Calculated properties

[r²SCAN+rVV10] BaAl2As2 (space group P63/mmc): density = 4.33 g/cm3, decomposition energy ΔE_d (compound minus competing phases) = 92 meV/atom, cohesion energy = 3.96 eV/atom
[r²SCAN+rVV10] AuRh2Te4 (space group P-1): density = 9.21 g/cm3, decomposition energy ΔE_d (compound minus competing phases) = 57 meV/atom, cohesion energy = 3.99 eV/atom, total density of states (TDOS) at E_F = 0.29 per eV per atom
[r²SCAN] Mg6ScHf5N12 (space group F222): density = 7.79 g/cm3, decomposition energy ΔE_d (compound minus competing phases) = 37 meV/atom
[r²SCAN] Ta7W6Bi2 (space group P4/mmm): density = 15.82 g/cm3, decomposition energy ΔE_d (compound minus competing phases) = 55 meV/atom, cohesion energy = 7.24 eV/atom, total density of states (TDOS) at E_F = 0.65 per eV per atom